Simulation summary

Q: What does HSE06 ΔSCF on r2SCAN geometries give for an In atom (with a share of the trapped electrons; neighbours O at 2.16, 2.18, 2.22 and 2.26 Å; nearest metal In at 2.80 Å; 3.87 Å from the defect) at interstitial H (charge -1; as a hydroxyl; nearest metals In at 2.6 Å, In at 2.7 Å, Zn at 2.8 Å, Ga at 2.8 Å and Zn at 3.2 Å) in amorphous oxide with a metal composition of In:Ga:Zn = 2:1:1 (remark: not checked against measurements; a learned potential made the glass; it may ionize in a larger cell; metals trap two of the electrons, and in HSE06 such forms are almost never as stable as charge +1; without the cell's charged background, about 0.2 eV higher per unit of positive charge)?
A: The ΔBE(In 3d) relative to the In mean in the defect-free film is -0.80 eV.

Q: What does ωB97M-V//ωB97X-D3(BJ) give for the gas-phase silylation Ti(N(CH3)2)3Cp + SiH4 → Ti(N(CH3)2)2(SiH3)Cp + HN(CH3)2 (remark: not checked against measurements)?
A: The enthalpy change from reactants to products at 298 K is 53.4 kJ/mol, the Gibbs free energy of the products relative to the reactants at 100 °C and 1 bar is 42.1 kJ/mol, the Gibbs free energy of the products relative to the reactants at 200 °C and 1 bar is 38.8 kJ/mol, the Gibbs free energy of the products relative to the reactants at 300 °C and 1 bar is 35.5 kJ/mol and the Gibbs free energy of the products relative to the reactants at 400 °C and 1 bar is 32.2 kJ/mol.

Task: estimate the r²SCAN result for N in an interstitial position (N$_{\mathrm{i}}$) in low quartz (silica) (net spin 0 μB at charge +1 and 1 μB at charge 0) (remark: from an extrapolated curve; such barriers missed their lab check, and real ones can be far lower).
Answer: classical electron trapping barrier from configuration-coordinate potential energy curves, defect charge +1 before capture 2.38 eV

Q: What does PBEsol at r2SCAN's lattice give for a complex of a Si-on-C antisite defect and O in an interstitial position (Si$_{\mathrm{C}}$–O$_{\mathrm{i}}$) in 4H-silicon carbide (P6$_{3}$mc) (4H polytype, charge 0, C1 symmetry) (remark: the structure changed as it relaxed)?
A: The ⟨d(O–Si)⟩ over 2 Si neighbors of the defect O is 1.621 Å and the length of the 2nd shortest Si–O bond at the defect center is 1.637 Å.

Task: estimate the r2SCAN on HSE06 geometries result for a complex of Si at the Ga position and a Ga monovacancy (Si$_{\mathrm{Ga}}$–V$_{\mathrm{Ga}}$) in wurtzite gallium nitride (P6$_{3}$mc) (charge 0, spin 1, about C1 symmetry, nucleus: Ga with 4 N at 1.92 to 1.95 Å, 1.92 Å from the atom with the most spin) (remark: the ground state is unsure; the isotropic part lacks core polarization; in a test radical the isotropic part was over 25% off the all-electron value).
Answer: isotropic hyperfine parameter a(⁶⁹Ga) -51.9 MHz and Ga-69 dipolar hyperfine constant A$_{dip}$ (A∥ = A$_{iso}$ + 2A_dip) 0.55 MHz

Task: estimate the r2SCAN on HSE06 geometries result for C on O's site in alpha-Al2O3 (R-3c) (charge +3, spin 1/2, about C1 symmetry, nucleus: Al with 5 O at 1.76 to 2.07 Å and 1 C at 2.16 Å, 2.16 Å from the atom with the most spin) (remark: the isotropic part lacks core polarization).
Answer: ²⁷Al isotropic hyperfine coupling constant 31.2 MHz and axial hyperfine coupling constant b of ²⁷Al with A∥ = a + 2b 4.99 MHz

Q: What does harmonic transition-state theory on optB88-vdW//rev-vdW-DF2 give for the reaction Ni(CH2CHCH)(Cp)* → Ni(Cp)* + CH2CHCH* on Ni/Si-terminated NiSi(111) (remark: the same calculation in rev-vdW-DF2 missed its lab check on barriers)?
A: The base-10 logarithm of the forward reaction rate constant in s⁻¹ at 200 °C is 8.0, the base-10 logarithm of the forward reaction rate constant in s⁻¹ at 300 °C is 8.8, the base-10 logarithm of the forward reaction rate constant in s⁻¹ at 400 °C is 9.4 and the log₁₀(k_−1/s⁻¹), reverse step, per site with θ = 1 for each reacting adsorbate, T = 300 °C is 3.4.

Task: estimate the LDA result for polar orthorhombic (Pca2_1) Hf$_{0.5}$Zr$_{0.5}$O$_{2}$, Y on 3.12% of cation sites, Gd on 3.12% of cation sites, compensating O vacancies on 1.56% of O sites (stress-free, one quasi-random Hf15Zr15YGdO63 cell, uniform polarization reversal through the tetragonal structure) (remark: not checked against measurements).
Answer: barrier height for polarization switching 41.1 meV per formula unit, end-point energy difference of the switching path (final minus initial) at fixed dopant arrangement 17.5 meV per formula unit and c-axis spontaneous polarization, half the polarization change on switching 51.1 μC/cm²

Task: estimate the ωB97X-D3(BJ) result for gaseous GaMe2(acac) (name: (acetylacetonato)dimethylgallium).
Answer: distance from central Ga to ligand C 1.962 Å, distance from central Ga to ligand O 1.957 Å, carbon–gallium–carbon angle 130 degrees, ∠C–Ga–O 107 degrees and oxygen–gallium–oxygen angle 93 degrees

Q: What does r2SCAN ΔSCF on r2SCAN+rVV10 geometries give for a C atom (bonded to H, N and C; one of 2 alike) of gaseous 1,4-di-tert-butyl-1,4-diazabutadiene (tBu-dad) (isolated molecule)?
A: The vacuum-referenced C 1s core-level binding energy calibrated against one experimental peak is 291.14 eV, the C 1s core-level shift with respect to C bound to 4 H atoms in gaseous CH$_{4}$ is 0.30 eV, the C 1s XPS shift due to initial-state effects, relative to C with 4 bonded H neighbors in CH$_{4}$ vapor is 1.60 eV and the screening term in ΔE$_{B}$(C 1s) relative to C bound to 4 H in CH$_{4}$(g) is -1.30 eV.

Q: What does ωB97M-V//ωB97X-D3(BJ) give for dissociative ionization of gaseous H$_{3}$PO$_{3}$ into HOPHO$_{2}$ + H⁺ + 2 e⁻ by electron impact (parent molecule: phosphonic acid) (remark: not checked against measurements)?
A: The thermochemical onset at 0 K is 18.36 eV.

Q: What does PBEsol + Landauer transport give for the bcc Mo(110) / Pnma Ru2Si(010) junction (listed from the bottom up, matched at 11:2 surface cells, strained by up to 0.4%, each crystal's close-packed rows turned from the last one's by 6°) (remark: the same calculation in r2SCAN missed its lab check on sharp joins of pure metals; an idealized interface; may not be converged)?
A: The resistance-area product is 1.42 fΩ m², the average reflection probability R for electrons incident from the lower Mo side is 66.5 %, the mean electron reflection probability for incidence from the upper Ru$_{2}$Si is 46.5 % and the ballistic Landauer conductance per unit area is 0.3974 ×10¹⁵ S/m².

Task: estimate the optB88-vdW//rev-vdW-DF2 result for CH$_{3}$N(CH$_{2}$)NH$_{2}$(a) → CH$_{3}$N(CH)NH$_{2}$(a) + H(a) on the Ni(111) facet (remark: the same calculation in rev-vdW-DF2 missed its lab check).
Answer: activation barrier relative to the adsorbed reactant 0.69 eV

Q: What does LDA give for wurtzite-type ZnO containing In at 4.17% of cation sites and charge-balancing cation vacancies at 2.08% of cation sites (stress-free, one quasi-random Zn45In2O48 cell, uniform polarization reversal through the layered hexagonal structure) (remark: the same calculation in r2SCAN+rVV10 missed its lab check; real films switch at far lower fields)?
A: The forward intrinsic coercive field (maximum-slope estimate from the switching path) is 16.1 MV/cm and the intrinsic switching field from the maximum slope of the energy path, backward is 16.6 MV/cm.

Task: estimate the optB88-vdW//rev-vdW-DF2 result for CCHC(C)CHCCHC* → CCHC(C)CHC* + CHC* on Ru(10$\bar{1}$1) (remark: not checked against measurements).
Answer: ΔE$_{r}$ (each adsorbed species calculated separately) -0.07 eV

Q: What does r2SCAN+rVV10 with HSE06 band edges give for C in an interstitial position (C$_{\mathrm{i}}$) in wurtzite cadmium selenide (remark: a lower state may be missing)?
A: The lower limit of the stable charge states is 0.00 e.